First-principles data

r²SCAN + T-matrix and Boltzmann transport predicts that As replacing N (As_N) in w-indium(III) nitride (uncharged defects at 1E20/cm3, mean over crystal directions) (remark: this method missed its lab check) has a phonon thermal conductivity kph at room temperature for a Casimir length of 20 nm of 9.67 W/m·K, a phonon thermal conductivity kph at room temperature for a Casimir length of 100 nm of 20.8 W/m·K and a phonon thermal conductivity kph at room temperature for a Casimir length of 1000 nm of 37.6 W/m·K.
r²SCAN with semicore states gives an In atom (bonded to 6 O at 2.14 to 2.38 Å) in amorphous In2O3 (defect-free, quenched sample 7) (remark: such values missed their lab check, which had only other elements; a learned potential made the glass) a ¹¹⁵In quadrupolar coupling constant C_Q of 141 MHz.
DD-PBE0 on HSE06 geometries gives a Mg–Ga defect pair (Mg_Ga–Ga_i) in beta-gallium(III) oxide (charge +1, spin 1/2, on the Ga site with 6 O at a mean 2.00 Å, about C1 symmetry, nucleus: O with 4 Ga at 1.90 to 2.11 Å, 1.91 Å from the atom with the most spin) (remark: this charge is never the stable one) an isotropic hyperfine interaction with the oxygen-17 nucleus of -78.4 MHz, an anisotropic ¹⁷O hyperfine coupling constant b (A∥ = a + 2b) of -9.86 MHz, a ¹⁷O NQCC of 1.86 MHz and a site spin magnetisation (Voronoi-cell integration) of 0.066 electrons.
RPBE//rev-vdW-DF2 gives acac* + CH3CH2OH* → Hacac* + CH3CH2O* on Cu(111) (Hacac: acetylacetone (enol), acac: acetylacetonate) (remark: a lower minimum lies just before the saddle) a reaction barrier referenced to the separately adsorbed reactants of 0.16 eV.